Simulation summary

According to DFT (PBE), trigonal Al2 As3 In1 [P3m1] (remark: doubtful) has a density of states within about 0.2 eV of the Fermi level of 0.407 states/eV per atom.